When PbSn$_{4}$ (space group I$\bar{4}$m2) is calculated with PET-MAD-S 1.6 (machine-learned potential), the formation energy is 0.05 eV/atom. When BiSb$_{3}$PO$_{4}$Cl (space group Cm) is calculated with PBE, the formation energy is -0.91 eV/atom. When MnReGe2 (space group P21) is calculated with PBEsol, the formation energy is -0.06 eV/atom. We ran revTPSS on Ta4NbVC4 (space group C2/m) (remark: doubtful: it includes the strain energy of another functional's geometry) and found that its formation energy is -0.67 eV/atom. When ScAl3O6 (space group R3) is calculated with MACE-MPA-0+D3(BJ) (machine-learned potential), the formation energy is -3.34 eV/atom. We ran PET-OMat-S+D3(BJ) (machine-learned potential) on Bi4Sb4S6Te5Se (space group Pm) and found that its formation energy is -0.25 eV/atom. We ran LDA on HfSi$_{2}$N$_{4}$ (space group I$\bar{4}$2d) (remark: doubtful: it includes the strain energy of another functional's geometry) and found that its formation energy is -1.45 eV/atom. We ran PET-MAD-S 1.6 (machine-learned potential) on Ge2BiSbTe5 (space group Cm) and found that its formation energy is -0.08 eV/atom. When 1T-HfSe$_{2}$ (space group P$\bar{3}$m1) is calculated with PBE+D3(BJ), the formation energy is -1.34 eV/atom. We ran MACE-MPA-0 (machine-learned potential) on WSiGe (space group Pmmn) and found that its formation energy is -0.15 eV/atom. We ran LDA on Ga$_{2}$Al$_{2}$PAs$_{3}$ (space group R3m) and found that its formation energy is -0.41 eV/atom. Experimentally, WO2 (P21/c) has a formation enthalpy of -589.5 kJ/mol (298.15 K). When rutile WO2 (space group P42/mnm) is calculated with PBE (remark: doubtful: it includes the strain energy of another functional's geometry), the formation energy is -1.90 eV/atom. We ran TPSS on Na2CdCl4 (space group Pbam) (remark: doubtful: it includes the strain energy of another functional's geometry) and found that its formation energy is -1.53 eV/atom. Measurements on HgTe (F-43m) find a formation enthalpy of -7.6 kcal/mol (298 K). We ran r2SCAN on HgTe (space group F$\bar{4}$3m) and found that its formation energy is -0.20 eV/atom. We ran PBE on Hf$_{6}$ZrTiN$_{8}$ (space group Cm) and found that its formation energy is -1.62 eV/atom. Measurements on ZnO (P63mc) find a formation enthalpy of -348.28 kJ/mol (zincite, 298 K). When wurtzite ZnO (space group P63mc) is calculated with LDA (remark: doubtful: it includes the strain energy of another functional's geometry), the formation energy is -1.62 eV/atom. When a two-dimensional crystal of 1T-TiSSe (space group P3m1) (1L nanosheet) is calculated with PET-OMAD-S (machine-learned potential) (remark: doubtful: it includes the strain energy of another functional's geometry), the formation energy is -1.24 eV/atom. When GeSiO4 (space group C2) is calculated with r2SCAN (remark: doubtful: it includes the strain energy of another functional's geometry), the formation energy is -2.36 eV/atom. We ran SevenNet-l3i5 (machine-learned potential) on VCrP2Se8 (space group C2) (remark: doubtful: it includes the strain energy of another functional's geometry) and found that its formation energy is -0.30 eV/atom. We ran r2SCAN on Ba$_{2}$Sr$_{2}$Mg$_{2}$P$_{3}$Cl$_{3}$ (space group Cm) (remark: doubtful: it includes the strain energy of another functional's geometry) and found that its formation energy is -1.56 eV/atom. We ran PBE+D3(BJ) on a two-dimensional crystal of SnGeSb$_{4}$Se$_{8}$ (space group Cm) (1L nanosheet) and found that its formation energy is -0.23 eV/atom. When Ga$_{2}$CS (space group R3m) is calculated with PET-MAD-S 1.6 (machine-learned potential), the formation energy is -0.19 eV/atom. We ran PBEsol on ordered In0.125Ga0.125Al0.75As (space group No. 1) and found that its formation energy is -0.38 eV/atom. We ran MACE-MPA-0+D3(BJ) (machine-learned potential) on Al$_{3}$AsP$_{2}$O$_{12}$ (space group C2) and found that its formation energy is -2.61 eV/atom.